According to LDA, Mn₂RuIn (space group F4̄3m, cubic) has a DOS near EF (about ±0.2 eV) of 0.839 states/eV per atom, an average Fermi velocity of 1.812 10⁵ m/s, a spin polarisation in the vicinity of the Fermi level of 85.83 % and a maximum atom-resolved spin moment of 3.061 Bohr magnetons.